DFT results

Formula, Space group, Case, Method, Remark, Result
AgCa2GaTe4, "I-42m, tetragonal", -, GGA-PBEsol, without LO-TO splitting, top zone-centre optical mode 210 cm-1
InAl5, "Pmmm, orthorhombic", -, GGA-PBEsol, -, average volume per atom 18 Å3/atom
RhCo4, "R-3m, rhombohedral", -, GGA-PBEsol, -, c13 128.2 GPa; c33 452.0 GPa; c44 101.0 GPa; largest single-site spin moment (m_max) 1.772 Bohr magnetons; polycrystalline Poisson's ratio ν (Hill average) 0.287; longitudinal wave velocity of the polycrystalline aggregate 6.303 km s⁻¹
LaZnGe3, "I-4m2, tetragonal", -, HSE, -, average volume per atom 21 Å3/atom
Ba2SbCl, "R-3m, rhombohedral", -, GGA-PBEsol, -, theoretical density 4.709 g cm⁻³; average nearest-neighbour interatomic distance 3.368 Å; lattice parameter a 4.903 Å; c 21.94 Å; mean bond length between the Sb site and its 6 nearest neighbours 3.367 Å
WSi3C4, "Amm2, orthorhombic", -4.5% (001) biaxial strain, MACE-MPA-0 (machine-learned potential), -, min. optical phonon freq. at Γ (imag. as negative) 134.4 cm-1
Ba6SrCa2Zn3, "Cmm2, orthorhombic", +3% (001) biaxial strain, r²SCAN, without LO-TO splitting, top zone-centre optical mode 138 cm-1
Ba2CdGa2O6, "C2/m, monoclinic", -, PBEsol+D3(BJ), doubtful, reciprocal of the direction-averaged inverse hole effective mass 1.269 m_0
Hf5Ag, P4/mmm, -, GGA-PBEsol, -, min. optical phonon freq. at Γ (imag. as negative) 51.65 cm-1
HgZn4S4Te, R3m, -, HSE, -, average volume per atom 23 Å3/atom
Pb2Cd3STe4, "R3m, rhombohedral", -, GW (G₀W₀@r2SCAN), -, calculated band gap 1.6 eV
Mg2NBr, "R3m, rhombohedral", -, DFT-LDA, -, electron effective mass 0.18 m_0